* amorphous oxide of Ga and Zn in the atomic ratio 2:1, O atom (bonded to 2 Ga and 2 Zn; 2.72 Å from the defect) at an O vacancy holding two H (charge +2; as one H on metal and a hydroxyl; the missing O was bonded to 2 Ga and 1 Zn; nearest metals Ga at 1.7 Å, Zn at 2.0 Å, Ga at 2.5 Å, Zn at 2.9 Å and Ga at 3.1 Å): r²SCAN (remark: not checked against measurements; a learned potential made the glass; includes a lasting rearrangement of the glass; without the cell's charged background, about 0.2 eV higher per unit of positive charge; with the core hole its sign may differ) initial-state contribution to the O 1s binding energy shift from the average over O atoms in the defect-free film -0.03 eV, initial-state O 1s core-level binding energy shift relative to the same atom in the defect-free structure 0.00 eV
* amorphous phase of In-Ga-Zn-O with 3:2:1 cation stoichiometry, O atom (bonded to 1 In, 1 Ga and 1 Zn; to 2 In, 1 Ga and 1 Zn without the defect; 3.48 Å from the defect) at interstitial H (charge -1; as a hydroxyl; nearest metals Ga at 2.4 Å, Ga at 2.5 Å, In at 2.6 Å, In at 2.9 Å and Ga at 3.3 Å): r²SCAN (remark: not checked against measurements; a learned potential made the glass; metals trap two of the electrons, and in HSE06 such forms are almost never as stable as charge +1; without the cell's charged background, about 0.2 eV higher per unit of positive charge; with the core hole its sign may differ) initial-state contribution to the O 1s binding energy shift from the average over O atoms in the defect-free film -0.08 eV, initial-state O 1s core-level binding energy shift relative to the same atom in the defect-free structure -0.20 eV
* amorphous In-Zn oxide (In:Zn = 1:3), O atom (bonded to 3 In and 1 Zn; 3.02 Å from the defect) at interstitial H (charge -1; as H on metal; nearest metals Zn at 1.7 Å, In at 1.9 Å, Zn at 2.2 Å, In at 2.5 Å and Zn at 2.9 Å): r²SCAN (remark: not checked against measurements; a learned potential made the glass; usually not the lowest form at this charge; without the cell's charged background, about 0.2 eV higher per unit of positive charge; with the core hole its sign may differ) initial-state contribution to the O 1s binding energy shift from the average over O atoms in the defect-free film -0.14 eV, initial-state O 1s core-level binding energy shift relative to the same atom in the defect-free structure -0.26 eV
* amorphous phase of In-Ga-Zn-O with 1:1:4 cation stoichiometry, O atom (bonded to 2 In and 2 Zn; 3.86 Å from the defect) at interstitial H (charge +1; as a hydroxyl; nearest metals Zn at 2.4 Å, Ga at 2.4 Å, Zn at 2.6 Å, In at 2.7 Å and Ga at 3.3 Å): r²SCAN (remark: not checked against measurements; a learned potential made the glass; includes a lasting rearrangement of the glass; without the cell's charged background, about 0.2 eV higher per unit of positive charge; with the core hole its sign may differ) initial-state contribution to the O 1s binding energy shift from the average over O atoms in the defect-free film 0.27 eV, initial-state O 1s core-level binding energy shift relative to the same atom in the defect-free structure 0.15 eV
* amorphous oxide of Ga and Zn in the atomic ratio 1:5, O atom (bonded to 4 Zn; 3.15 Å from the defect) at an O vacancy (charge +2; the missing O was bonded to 1 Ga and 2 Zn; nearest metals Zn at 2.2 Å, Zn at 2.3 Å, Ga at 2.7 Å, Ga at 3.1 Å and Zn at 3.3 Å): r²SCAN (remark: not checked against measurements; a learned potential made the glass; includes a lasting rearrangement of the glass; without the cell's charged background, about 0.2 eV higher per unit of positive charge; with the core hole its sign may differ) initial-state contribution to the O 1s binding energy shift from the average over O atoms in the defect-free film 0.20 eV, initial-state O 1s core-level binding energy shift relative to the same atom in the defect-free structure 0.32 eV
* amorphous phase of In-Ga-Zn-O with 1:2:1 cation stoichiometry, O atom (bonded to 1 In, 1 Ga and 2 Zn; 2.98 Å from the defect) at an O vacancy holding one H (charge +1; as H on metal; the missing O was bonded to 1 In, 1 Ga and 1 Zn; nearest metals Zn at 2.0 Å, Ga at 2.0 Å, In at 2.9 Å, Ga at 3.1 Å and Ga at 3.2 Å): r²SCAN (remark: not checked against measurements; a learned potential made the glass; without the cell's charged background, about 0.2 eV higher per unit of positive charge; with the core hole its sign may differ) initial-state contribution to the O 1s binding energy shift from the average over O atoms in the defect-free film 0.24 eV, initial-state O 1s core-level binding energy shift relative to the same atom in the defect-free structure 0.11 eV
* amorphous oxide of In and Ga in the atomic ratio 3:1, O atom (bonded to 2 In and 2 Ga; 3.94 Å from the defect) at interstitial H (charge -1; as H on metal; nearest metals Ga at 1.7 Å, In at 2.3 Å, Ga at 2.9 Å, Ga at 3.2 Å and In at 3.3 Å): r²SCAN (remark: not checked against measurements; a learned potential made the glass; usually not the lowest form at this charge; without the cell's charged background, about 0.2 eV higher per unit of positive charge; with the core hole its sign may differ) initial-state contribution to the O 1s binding energy shift from the average over O atoms in the defect-free film 0.69 eV, initial-state O 1s core-level binding energy shift relative to the same atom in the defect-free structure -0.11 eV
* amorphous oxide of Ga and Zn in the atomic ratio 1:1, O atom (bonded to 1 Ga and 3 Zn; 3.93 Å from the defect) at an O vacancy holding two H (charge +2; as one H on metal and a hydroxyl; the missing O was bonded to 2 Ga and 1 Zn; nearest metals Ga at 1.8 Å, Zn at 2.2 Å, Ga at 2.9 Å, Zn at 3.1 Å and Ga at 3.2 Å): r²SCAN (remark: not checked against measurements; a learned potential made the glass; without the cell's charged background, about 0.2 eV higher per unit of positive charge; with the core hole its sign may differ) initial-state contribution to the O 1s binding energy shift from the average over O atoms in the defect-free film 0.20 eV, initial-state O 1s core-level binding energy shift relative to the same atom in the defect-free structure 0.04 eV
* amorphous In-Ga-Zn oxide (In:Ga:Zn = 5:1:3), O atom (bonded to 4 In; 2.97 Å from the defect) at an O vacancy holding one H (charge +1; as H on metal; the missing O was bonded to 2 In and 2 Zn; nearest metals Zn at 1.9 Å, Zn at 2.0 Å, In at 2.2 Å, In at 2.4 Å and Ga at 3.3 Å): r²SCAN (remark: not checked against measurements; a learned potential made the glass; without the cell's charged background, about 0.2 eV higher per unit of positive charge; with the core hole its sign may differ) initial-state contribution to the O 1s binding energy shift from the average over O atoms in the defect-free film 0.29 eV, initial-state O 1s core-level binding energy shift relative to the same atom in the defect-free structure 0.03 eV
* amorphous In-Ga-Zn oxide (In:Ga:Zn = 3:1:1), O atom (bonded to 1 In, 1 Ga and 1 Zn; 1.65 Å from the defect) at interstitial H (charge +1; as a hydroxyl; nearest metals Zn at 2.2 Å, In at 2.4 Å, In at 2.6 Å, Ga at 2.6 Å and In at 2.9 Å): r²SCAN (remark: not checked against measurements; a learned potential made the glass; without the cell's charged background, about 0.2 eV higher per unit of positive charge; with the core hole its sign may differ) initial-state contribution to the O 1s binding energy shift from the average over O atoms in the defect-free film 0.36 eV, initial-state O 1s core-level binding energy shift relative to the same atom in the defect-free structure 0.45 eV
* amorphous phase of In-Ga-Zn-O with 2:3:1 cation stoichiometry, O atom (bonded to 2 In and 1 Ga; 2.88 Å from the defect) at interstitial H (charge -1; as H on metal; nearest metals In at 1.8 Å, In at 2.1 Å, Ga at 2.7 Å, Ga at 2.8 Å and In at 3.2 Å): r²SCAN (remark: not checked against measurements; a learned potential made the glass; the structure isn't a minimum in HSE06; usually not the lowest form at this charge; includes a lasting rearrangement of the glass; without the cell's charged background, about 0.2 eV higher per unit of positive charge; with the core hole its sign may differ) initial-state contribution to the O 1s binding energy shift from the average over O atoms in the defect-free film 0.01 eV, initial-state O 1s core-level binding energy shift relative to the same atom in the defect-free structure 0.02 eV
* amorphous oxide of In and Ga in the atomic ratio 1:2, O atom (bonded to 1 In and 2 Ga; 3.44 Å from the defect) at interstitial H (charge +1; as a hydroxyl; nearest metals Ga at 2.4 Å, Ga at 2.5 Å, In at 2.5 Å, Ga at 2.6 Å and In at 2.8 Å): r²SCAN (remark: not checked against measurements; a learned potential made the glass; without the cell's charged background, about 0.2 eV higher per unit of positive charge; with the core hole its sign may differ) initial-state contribution to the O 1s binding energy shift from the average over O atoms in the defect-free film -0.24 eV, initial-state O 1s core-level binding energy shift relative to the same atom in the defect-free structure 0.23 eV
* amorphous oxide of In and Ga in the atomic ratio 1:5, O atom (bonded to 2 In and 1 Ga; to 1 In and 2 Ga without the defect; 2.45 Å from the defect) at interstitial H (charge -1; as H on metal; nearest metals Ga at 1.5 Å, In at 2.5 Å, Ga at 2.8 Å, Ga at 2.9 Å and Ga at 3.2 Å): r²SCAN (remark: not checked against measurements; a learned potential made the glass; usually not the lowest form at this charge; without the cell's charged background, about 0.2 eV higher per unit of positive charge; with the core hole its sign may differ) initial-state contribution to the O 1s binding energy shift from the average over O atoms in the defect-free film 0.03 eV, initial-state O 1s core-level binding energy shift relative to the same atom in the defect-free structure -0.41 eV
* amorphous phase of In-Ga-Zn-O with 4:1:1 cation stoichiometry, O atom (bonded to 2 In and 1 Ga; 2.62 Å from the defect) at interstitial H (charge -1; as a hydroxyl; nearest metals In at 2.5 Å, In at 2.5 Å, Zn at 2.5 Å, In at 2.8 Å and In at 3.0 Å): r²SCAN (remark: not checked against measurements; a learned potential made the glass; metals trap two of the electrons, and in HSE06 such forms are almost never as stable as charge +1; includes a lasting rearrangement of the glass; without the cell's charged background, about 0.2 eV higher per unit of positive charge; with the core hole its sign may differ) initial-state contribution to the O 1s binding energy shift from the average over O atoms in the defect-free film 0.24 eV, initial-state O 1s core-level binding energy shift relative to the same atom in the defect-free structure 0.16 eV
* amorphous oxide of In and Ga in the atomic ratio 2:1, O atom (bonded to 3 In and 1 Ga; 3.38 Å from the defect) at an O vacancy holding one H (charge +1; as H on metal; the missing O was bonded to 4 In; nearest metals In at 2.2 Å, In at 2.2 Å, In at 2.4 Å, In at 2.6 Å and In at 3.6 Å): r²SCAN (remark: not checked against measurements; a learned potential made the glass; without the cell's charged background, about 0.2 eV higher per unit of positive charge; with the core hole its sign may differ) initial-state contribution to the O 1s binding energy shift from the average over O atoms in the defect-free film 0.41 eV, initial-state O 1s core-level binding energy shift relative to the same atom in the defect-free structure 0.04 eV
* amorphous In2O3 (a-In2O3), O atom (bonded to 3 In; 3.48 Å from the defect) at an O vacancy holding two H (charge 0; as two H on metals; the missing O was bonded to 3 In; nearest metals In at 2.2 Å, In at 2.3 Å, In at 2.4 Å, In at 3.2 Å and In at 3.2 Å): r²SCAN (remark: not checked against measurements; a learned potential made the glass; with the core hole its sign may differ) initial-state contribution to the O 1s binding energy shift from the average over O atoms in the defect-free film -0.41 eV, initial-state O 1s core-level binding energy shift relative to the same atom in the defect-free structure -0.05 eV